First-principles data

Calculations on Tl3Ta24S16 (space group P-1) with r²SCAN yield a surface energy of the most stable facet and termination of 0.12 J/m^2 and a work function of the most stable termination of the lowest-energy surface of 4.90 eV.
With r²SCAN, we obtain for CsNb16V9Cr12Si6Bi2 (space group P-6m2) a surface energy of the most stable facet and termination of 0.12 J/m^2 and a work function of the most stable termination of the lowest-energy surface of 1.76 eV.
With r²SCAN, we obtain for ScYSiS (space group Cmcm) a surface energy of the most stable facet and termination of 0.55 J/m^2 and a work function of the most stable termination of the lowest-energy surface of 2.59 eV.
Calculations on Hf5Sr4N9 (space group P21/m) with r²SCAN yield a surface energy of the most stable facet and termination of 0.87 J/m^2.
With r²SCAN, we obtain for VNbBa2C2N2 (space group Pmma) a surface energy of the most stable facet and termination of 0.25 J/m^2.
Calculations on La2C2N (space group C2/m) with r²SCAN+rVV10 yield a surface energy of the most stable facet and termination of 0.81 J/m^2 and a work function of the most stable termination of the lowest-energy surface of 2.27 eV.
Calculations on Al4PtBaSi2 (space group P4/mmm) with r²SCAN yield a surface energy of the most stable facet and termination of 0.35 J/m^2 and a work function of the most stable termination of the lowest-energy surface of 1.88 eV.
Calculations on Al10Sr3Si2 (space group C2/m) with r²SCAN yield a surface energy of the most stable facet and termination of 0.72 J/m^2.